| Crystal | Symmetry | Functional | Luminous transmittance of a 10 nm thick film [%] | Hyperbolic spectral bandwidth Δ(ħω) [eV] | Average interband dielectric loss factor ε″ over the 800–2500 nm band |
|---|---|---|---|---|---|
| TlBa4Bi3O12 | C2/m | r²SCAN | 80 | 0.00 | 5.0 |